Ag$_{2}$ZnAlF$_{7}$ weberite, Hg$_{Ag}$ center (8-fold site), 1 in 8 by r2SCAN+D3(BJ)-ATM => cell spin magnetic moment 1 μ_B, largest local spin magnetic moment μ$_{spin}$ 0.398 μ_B
InSeO3F in P-1, (001) surface, 13.1 Å film by DFT-PBEsol => EA 3.96 eV
Zr3Co2Cu in P4/mmm by DFT-PBEsol => formation enthalpy -0.23 eV/atom
CaAgGe2 in Pnma, (110) surface, 9.2 Å film by DFT (r2SCAN) => mean nearest-neighbor separation 2.632 Å, film thickness measured between the outermost atomic centers 9.333 Å, shortest nearest-neighbor distance 2.388 Å
Cd$_{5}$HgO$_{6}$ in C2/m, no. 12, Zn$_{Cd}$ center (site 2 of 3), 1 in 15 by hybrid DFT (HSE06) (remark: doubtful: the average over energy may be far from the value at the Fermi level itself, and can even change the other way) => electronic density of states near the Fermi level (within about 0.4 eV) 0.099 states/eV per atom
Ni$_{2}$In$_{2}$Bi in P3m1, no. 156 by hybrid DFT (HSE06) => electronic density of states near the Fermi level (within about 0.4 eV) 0.374 states/eV per atom
Bi$_{2}$InO$_{4}$F in C2/m, no. 12, (010) surface plane, 5.1 Å film by vdW-DF-cx (remark: doubtful: it includes the strain energy of another functional's geometry) => surface energy 1.44 J/m2
BaSr2O in Fd-3m, neutral O interstitial, 32-atom cell by B1WC (remark: doubtful: a hybrid seldom loses a moment, so this one has probably kept a false state from its start) => calculated maximum bandgap in the neighbourhood of the Fermi energy 0.421 eV, calculated gap between the highest occupied and lowest unoccupied levels 0.421 eV, cell spin magnetic moment 0.000 μ_B, largest local spin magnetic moment μ$_{spin}$ 0.051 μ_B
Mn8Co in I4/mmm, (101) surface, 6.2 Å film by PET-OMat-S (machine-learned potential) => surface energy 2.66 J/m2
Ca2Pt2In in C2/c, (100) surface, 9.7 Å film by DFT (r2SCAN) => E$_{vac}$ − E$_{F}$ 3.23 eV
ordered Al$_{0.25}$In$_{0.75}$As in P-43m, no. 215 by DFT (LDA) => calculated gap between the highest occupied and lowest unoccupied levels 0.000 eV
SrRh$_{2}$SiGe in P4/nmm, no. 129 by DFT-PBEsol => incompressibility 127 GPa
MgScCu2Ga2 in P-3m1 by PET-OMat-S (machine-learned potential) => incompressibility 77 GPa
CuSn$_{2}$S$_{4}$ in I4$_{1}$/amd, no. 141, Zn$_{Cu}$ center, 1 in 4 by OFR2 => electronic density of states near the Fermi level (within about 0.4 eV) 0.405 states/eV per atom
Mg2Cd2Se3Te in R3m, (11-20) surface, 10.8 Å film by BEEF-vdW (remark: doubtful: it includes the strain energy of another functional's geometry) => surface energy 0.35 J/m2
PbCd2ZnSe4 in Cm, (010) surface, 6.4 Å film by DFT (r2SCAN) => EA 3.55 eV